Calculated properties

Compound & Space group & Method & Remark & Energy of mixing from Bi3Sb2Se and Bi3Sb2S in the Immm structure [meV/atom] \\
\hline
monoclinic Bi6Sb4SeS & C2/m, monoclinic & SOGGA & doubtful: the cell and its end members may not have kept one structure & 0.515 \\